{"formula": "Li₄CoFeS₄", "sg": "Pc", "xc": "r2SCAN meta-GGA", "net spin moment [μB/atom]": 0.00}
{"formula": "Sr₂ZnO₂(SO₄)", "sg": "Pca2₁", "xc": "r2SCAN meta-GGA", "net spin moment [μB/atom]": 0.00}
{"formula": "La₂Au₃Sn", "sg": "Pmm2", "xc": "r2SCAN meta-GGA", "net spin moment [μB/atom]": 0.00}
{"formula": "RhRu₂O₆", "sg": "Pbcn", "xc": "r2SCAN meta-GGA", "net spin moment [μB/atom]": 0.00}
{"formula": "W₃TcSi₈", "sg": "P4/mmm", "xc": "r2SCAN meta-GGA", "net spin moment [μB/atom]": 0.00}
{"formula": "Ni3AlSn", "sg": "P63/mmc", "xc": "r2SCAN meta-GGA", "net spin moment [μB/atom]": 0.00}
{"formula": "SnP₂S₇", "sg": "C2/c", "xc": "r2SCAN+rVV10", "net spin moment [μB/atom]": 0.00}
{"formula": "Pd2S", "sg": "Fmm2", "xc": "r2SCAN+rVV10", "net spin moment [μB/atom]": 0.00}
{"formula": "MnCo₃Al₄", "sg": "P4/mmm", "xc": "r2SCAN meta-GGA", "net spin moment [μB/atom]": 0.17}
{"formula": "Fe₃Co₄Al", "sg": "P4/mbm", "xc": "r2SCAN meta-GGA", "net spin moment [μB/atom]": 1.87}
{"formula": "VNiSi", "sg": "P6̄2m", "xc": "r2SCAN meta-GGA", "net spin moment [μB/atom]": 0.00}
{"formula": "NaRuO₃", "sg": "Pnma", "xc": "HSE06 hybrid DFT", "net spin moment [μB/atom]": 0.00}
{"formula": "Cu₂SiO₃(SeO₃)", "sg": "P1̄", "xc": "r2SCAN+rVV10", "net spin moment [μB/atom]": 0.00}
{"formula": "ScMg₃TiSb₄", "sg": "P3m1", "xc": "r2SCAN+rVV10", "net spin moment [μB/atom]": 0.00}
{"formula": "TaMoO₄", "sg": "Cmmm", "xc": "r2SCAN meta-GGA", "net spin moment [μB/atom]": 0.00}
{"formula": "MoSbO₅", "sg": "Cc", "xc": "r2SCAN+rVV10", "net spin moment [μB/atom]": 0.00}